{"compound": "Pb3Zr2TiO9", "space_group": "Amm2", "system": "neutral Pb vacancy (site 2 of 2), 30-atom cell", "method": "TASK", "calculated largest gap near EF [eV]": 3.857, "calculated electronic gap between occupied and empty levels [eV]": 0.000}
{"compound": "PtPdSn4", "space_group": "P4/mmm", "system": "neutral Pd interstitial, 24-atom cell, from the pure elements", "method": "HSE06 hybrid DFT", "remark": "doubtful: it includes the strain energy of another functional's geometry", "E_f [eV]": 0.14}